Computed values

reconstructed F-terminated amorphous SiO₂, one impact of a neutral 25 eV Xe atom, incidence: normal, impact parameters: 0.56 Å (F, 1.4 Å deep) and 0.92 Å (Si, 2.3 Å deep), slab temperature: 0 K, depth origin: topmost host atom, positive downward by r2SCAN molecular dynamics (remark: the total energy wasn't well conserved; one trajectory, not a mean; a learned potential made the glass) -> total kinetic energy of the slab atoms after 1.3 fs 0.00 eV, total kinetic energy of the slab atoms after 11.6 fs 0.00 eV, total kinetic energy of the slab atoms after 22.4 fs 0.08 eV, total kinetic energy of the slab atoms after 33.9 fs 2.27 eV, total kinetic energy of the slab atoms after 47.1 fs 7.76 eV, total kinetic energy of the slab atoms after 63.3 fs 7.34 eV
clean Ru(0001) surface, band of the antisymmetric deformation of CH3 bonded to Si (mixed with the antisymmetric deformation of CH3 bonded to Ru and Si; 2 modes per cell) at the reacting site before the step Cl* + SiMe3* → SiMe3Cl (earlier: SiMe3Cl dissociates at its bond to Cl), 1.0 nm² supercell by DFT-PBEsol (remark: not checked against measurements) -> infrared intensity I_⊥ (per cell, field perpendicular to the surface plane) 0.3 km/mol
silicon vacancy close to the Si(111)/Si₃N₄ interface, d = 1.7 Å into Si from interface 1, 4 bonded Si neighbours by TASK (remark: one site in one model; one charge is only metastable; the defect moves or rebonds away from this site; the same calculation in HSE06 missed its lab check) -> +2/+1 trap level above the silicon valence band edge -0.16 eV, +2/0 trap level above the silicon valence band edge -0.66 eV, +1/0 trap level above the silicon valence band edge -1.15 eV, 0/-1 trap level above the silicon valence band edge 2.22 eV, 0/-2 trap level above the silicon valence band edge 1.60 eV
cubic diamond (carbon), Ru on a lattice site (Ru_C), charge -1, spin 1/2, about C3v symmetry, nucleus: Ru with 12 C at 1.81 to 2.58 Å, part of the defect and with the most spin by DD-PBE0 on HSE06 geometries (remark: transition-metal guests' couplings missed their lab check; the orbital term is left out, and may be large) -> ¹⁰¹Ru Fermi-contact hyperfine parameter -9.08 MHz, b(¹⁰¹Ru) [A∥ = a + 2b] -48.8 MHz
the gas-phase abstraction AlF3 + GeH3 → AlF2 + GeH3F by ωB97M-V//ωB97X-D3(BJ) -> Eckart tunnelling factor κ at 100 °C for the highest TS 1, Eckart tunnelling factor κ at 200 °C for the highest TS 1, Eckart tunnelling factor κ at 300 °C for the highest TS 1, Eckart tunnelling factor κ at 400 °C for the highest TS 1
CNTi₂ in I4₁/amd, interstitial Cl (Clᵢ), Cl replaces C and the displaced C goes off-lattice (lowest-energy site), neighbours 6 Ti/8 N/1 C by DFT-r2SCAN -> minimum Cl-Ti distance 2.36 angstrom, minimum Cl-N distance 2.97 angstrom, minimum Cl-C distance 3.02 angstrom, off-centre distance of chlorine from the closest ideal carbon site (vacated) 0.05 angstrom
single Bi adatom at a close-packed step on vicinal Ag(100) by DFT-PBEsol (remark: the same calculation in r2SCAN+rVV10 missed its lab check on metal adatoms) -> adatom adsorption energy at the lower step edge, referenced to the isolated atom (negative if bound) -3.521 eV
HfSiO₄ (hafnium orthosilicate) in I4₁/amd, Fe incorporated on the Hf sublattice (Fe_Hf), charge -2, spin 2, about D2d symmetry, nucleus: O with 1 Si at 1.60 Å, 1 Hf at 2.15 Å and 1 Fe at 2.16 Å, 2.16 Å from the atom with the most spin, mean of 4 alike by DFT-HSE06 -> isotropic ¹⁷O HFCC -10.9 MHz, axial component of the ¹⁷O hyperfine tensor, (A∥ − A_iso)/2 -1.49 MHz, Voronoi atomic spin population ρ 0.025 electrons, s-orbital spin population in the atom's PAW sphere 0.005 electrons, atomic p spin population ρ_p (PAW sphere) 0.014 electrons
amorphous phase of In-Ga-Zn-O with 2:3:1 cation stoichiometry, Ga atom (neighbours O at 1.86, 1.89, 2.01 and 2.17 Å; H at 1.62 Å; nearest metal In at 3.28 Å; 1.62 Å from the defect) at an O vacancy holding one H (charge -1; as H on metal; the missing O was bonded to 2 In and 2 Ga; nearest metals Ga at 1.8 Å, In at 2.4 Å, Ga at 2.5 Å, In at 3.1 Å and In at 3.3 Å) by LAK on r2SCAN geometries (remark: such values missed their lab check; a learned potential made the glass; it may ionize in a larger cell; metals trap two of the electrons, and in HSE06 such forms are almost never as stable as charge +1) -> ⁷¹Ga quadrupole coupling constant (C_Q) -22.6 MHz, asymmetry parameter of the nuclear quadrupole interaction 0.55
SiO₂/4H-SiC(11̄00), O atom (bonded to 2 Si at 1.64 to 1.75 Å with an angle of 106°; 3.0 Å from the defect's centre; 2.1 Å into the amorphous SiO2 from the interface) at interstitial H (charge -1; 1.2 Å into the amorphous SiO2 from the interface) in a stack by HSE06 ΔSCF (remark: atoms' shifts narrowly missed their lab check; one small model of the interface; its carriers may lie in a trap of the stack's own; atoms move off their sites; the H stays a proton, with its electrons on the stack's own atoms) -> O 1s XPS peak shift toward higher binding energy from the average position inside the amorphous SiO₂ before the defect is introduced -2.46 eV
Al at the Ru(0001)/N-terminated WC-type TaN(0001) coincidence interface, one solute per 1.01 nm² of interface, lattice-matched at 16:13 surface cells with a 13.9° twist, mismatch strain of 2.2% and 2.2% taken up by TaN by RPBE (remark: the same calculation in r2SCAN missed its lab check; an idealized interface, with no sites tried inside the TaN; the fracture surfaces are metastable) -> Rice-Wang embrittlement energy per solute atom, signed negative for embrittlers and positive for cohesion enhancers, solute ending up on the Ru fracture surface -0.01 eV
ordered Mg₀.₅Zn₀.₅Se in P4̄m2, C incorporated on the Mg sublattice (C_Mg), ordered alloy by DFT-HSE06 -> highest stable charge state 2 e, lowest value of q among the stable charge states -2 e
wurtzite aluminum nitride in P6₃mc, Ca–H complex (Ca_Al–Hᵢ), charge 0, Cs symmetry, local vibrational mode: the 2nd highest of 3, a bend or wag of H across its bond to N by PBEsol at r2SCAN's lattice -> vibrational frequency in the harmonic approximation 1017 cm-1
scission of surface-bound RhCl(CO)₂ into surface-bound RhCl(CO) and CO on Rh(111) predosed with Al to 11.9 atoms/nm², 1.01 nm² surface supercell by harmonic transition-state theory on optB88-vdW//rev-vdW-DF2 (remark: the same calculation in rev-vdW-DF2 missed its lab check on clean surfaces' barriers; a bond is so stretched that an adsorbate may be little more than its pieces; an adsorbed state may be short-lived; it may split as it lands; the search may have missed a lower arrangement of the layer; may be too fast, as any rise to the separated fragments isn't counted) -> base-10 logarithm of the forward reaction rate constant in s⁻¹ at 200 °C 5.6, base-10 logarithm of the forward reaction rate constant in s⁻¹ at 300 °C 6.9, base-10 logarithm of the forward reaction rate constant in s⁻¹ at 400 °C 7.8
gas-phase conversion of Ta(CH₃)Cl₄ to TaCl₅ via protonolysis by HCl with release of CH₄ by PW6B95-D3(BJ)//ωB97X-D3(BJ) (remark: the same calculation in ωB97M-V missed its lab check on transition metals' reaction enthalpies) -> 298 K reaction enthalpy -136.6 kJ/mol
thermal atomic layer deposition of Cu on Cu(111) using [CuCl]3, O₂ and H₂, pulsed in that order, doses: 10 Pa for 2 s then 100 Pa for 10 s then 100 Pa for 10 s, with 5 s purges by a mean-field microkinetic model on r2SCAN+rVV10//rev-vdW-DF2 (worse than guessing on published processes) (remark: this model missed its lab check; growth may be false or begin too cold, as the functionals may put it too far downhill; saturation is unsure, as dense layers rebuild the surface; no growth of Cu, with solid CuO favoured) -> net growth per cycle (GPC) of Cu at 100 °C 0.020 atoms/nm²